Simulation summary

Compound & Space group & System & Functional & EA [eV] \\
\hline
YSc$_2$InN$_4$(100) surface & #139 & 9.3 Å film & HSEsol & 2.3 \\
InAlO$_3$(010) surface & #9 & 6.1 Å film & RPBE & 4.1 \\